1. orthorhombic Ga1 N1 O2 Zn2 (space group Cmc2₁, No. 36): HSE06 (remark: or more) least vertical distance from the electrons' band to the next, near its edge, in HSE06 3 eV
2. ilmenite-type MgSnO3 (space group R-3): HSE06 (remark: or more) least vertical distance from the electrons' band to the next, near its edge, in HSE06 3 eV